According to G₀W₀@r2SCAN (with r2SCAN's spin-orbit coupling added), AgZn3Pd(PO4)3 [C2/c] has a computed G0W0+SOC direct band gap of 3.49 eV and a computed difference between the direct and fundamental band gaps (G0W0+SOC) of 0.01 eV.
According to r2SCAN+rVV10, Sn4Sb3 [R-3m] has a modulus of rigidity (G) of 30 GPa and a Young's modulus (Y) of 74 GPa.